Calculated properties

Q: What does HISS give for interstitial H near the interface of HfO2 on In-terminated InP(001) (1.3 Å into the InP from interface 2, the lower cation-terminated (001) face of InP against HfO2, bonded to 1 O at charge +1, bonded to 1 Hf + 1 In at charge -1) (remark: one site in one model; one charge is only metastable; its depth differs with its charge; the same calculation in HSE06 missed its lab check)?
A: The E(+1/0) − E_V, with E_V of InP is 3.53 eV and the E(+1/-1) − E_V, with E_V of InP is 2.20 eV.